Computed values

| crystal | symmetry | theory | result |
|---|---|---|---|
| Br6 In3 Na1 Tl2 | C2/m | r²SCAN+rVV10 | formation energy -0.9 eV/atom |
| Ge2 Pd1 Pt1 Ti2 | Pm | r2SCAN meta-GGA | electron DOS effective mass 1.7 m_0; effective density of states in the conduction band at 300 K 5.8e+19 cm^-3; energy difference between the first and second conduction bands 0.03 eV; valence-band hole effective mass 1.2 m_0; mdh* 3.8 m_0; 300 K effective density of valence-band states NV 1.8e+20 cm^-3 |
| beta-copper diarsenate | - | r²SCAN shifted to the HSE06 gap | n(589 nm) at 29° from the a axis 1.76; RI at 589 nm (50° from the c axis) 1.91; refractive index n along [010] at λ = 589 nm 1.96 |
| manganese(II) molybdate | I4̄ | r²SCAN+U+rVV10 | net magnetic moment μ 0.0 μB per atom |
| YbAlO3 | Pnma | r2SCAN meta-GGA | average electron effective mass 20.00 m_0 |
| CaCr2Al20 | Fd-3m | r2SCAN meta-GGA | Ca 3d contribution to N(EF) in states per eV per Ca atom 0.24; Cr 3d contribution to N(EF) in states per eV per Cr atom 0.88; Al 3p contribution to N(EF) in states per eV per Al atom 0.18 |
| ZrF₄·3H₂O | P2₁/c | r²SCAN+rVV10 | pressure derivative of the band gap -60.2 meV/GPa; calculated band-gap deformation potential dE_g/d ln V 1.58 eV; calculated V(∂Eg^dir/∂V) 1.77 eV; bulk modulus of elasticity 26.1 GPa |
| Np1 Rb2 S6 U2 | C2/m | r²SCAN+rVV10 | plasma frequency ωp 0.34 eV; rms electron group velocity at EF 1.12 ×10⁵ m/s; λ × ρ0 588 ×10⁻¹⁶ Ω m²; lowest plasma frequency ωp 0.05 eV; ħω_p (max) 0.51 eV; ρ0λ along the best axis 292 ×10⁻¹⁶ Ω m² |
| Ge1 Ru5 V4 | P4/mmm | r2SCAN meta-GGA | average Bader charge of V 1.13 e; average Bader charge of Ru -0.96 e; average Bader charge of Ge 0.30 e |
| Eu1 In4 | C2/m | r2SCAN meta-GGA | Eu 5d contribution to N(EF) in states per eV per Eu atom 0.35; Eu 4f contribution to N(EF) in states per eV per Eu atom 0.20; In 5s contribution to N(EF) in states per eV per In atom 0.072; In 5p contribution to N(EF) in states per eV per In atom 0.24 |
| O4 W1 Zn2 | C2/c | r²SCAN+U shifted to the HSE06 gap | zero-frequency electronic refractive index 2.50; clamped-ion dielectric permittivity ε(∞) 6.26; refractive index n (λ = 589 nm) 3.11; birefringence Δn at long wavelengths 0.225; birefringence (λ = 589 nm) 0.589; energy at which direct absorption first reaches 1 per micrometre 1.91 eV |
| ZrNiBi | F-43m | r2SCAN meta-GGA | ε1 at 633 nm 18; imaginary part of the dielectric constant at a wavelength of 633 nm 11 |